Crystal & Space group & Case & Functional & Remark & Result \\
\hline
trigonal UV$_2$O$_6$ & P$\bar{3}$1m, no. 162 & In dopant on a vanadium site (In$_{\mathrm{V}}$), 1/6 substitution & HSE06 & - & net spin magnetisation per cell 10 μ_B; largest single-site spin moment (m$_{max}$) 1.333 μ_B \\
K3NiO2 & P42/mnm & (100) surface, 6.0 Å film & HSE06 & - & IP 2.80 eV \\
monoclinic Ti$_3$Mo$_4$RuN$_8$ & Cm, no. 8 & neutral missing N atom (v$_{\mathrm{N}}$) (site 6 of 8), relative to the pure elements, supercell of 32 atoms & HSE06 & doubtful: it includes the strain energy of another functional's geometry & defect formation enthalpy ΔH$_f$ 0.82 eV \\
MgPtTe & F-43m & - & r2SCAN & - & length of lattice vector a 6.350 angstrom \\
rhombohedral Hf$_2$WTiC$_4$ & R3m, no. 160 & - & PBEsol & without LO-TO splitting & highest optical phonon frequency at Γ 712 1/cm \\
orthorhombic SiO$_2$ & Cmc2$_1$, no. 36 & F dopant on an O site (F$_{\mathrm{O}}$) (site 2 of 5), 1/16 substitution & vdW-DF-C09 & - & net spin magnetisation per cell 1 μ_B; largest single-site spin moment (m$_{max}$) 0.282 μ_B \\
trigonal Ta$_2$Nb$_3$V$_2$N$_7$ & P3m1, no. 156 & - & rSCAN & - & computed ε(lowest unoccupied) − ε(highest occupied) 0.000 eV \\
trigonal CoAg & P$\bar{3}$m1, no. 164 & - & EAM (force field) & - & VRH shear modulus G 47.12 GPa; E$_{VRH}$ 127.2 GPa; stiffness matrix element C11 211.1 GPa; stiffness matrix element C12 120.9 GPa; stiffness matrix element C13 94.59 GPa; stiffness matrix element C33 227.9 GPa \\